- TaNb₂Mo₃ in P4/mmm: PET-MAD-S 1.6 (machine-learned potential) bulk modulus B0 161 GPa
- ordered SnS₁.₇₅Te₀.₂₅ in R3m: DFT (r2SCAN) volume 25.0 Å3/atom